Calculations on AlZn2BaSi (I4mm, no. 107) with r2SCAN yield a reflection dip wavelength λ_dip of 670 nm and a reflectivity at the dip wavelength of 45 %.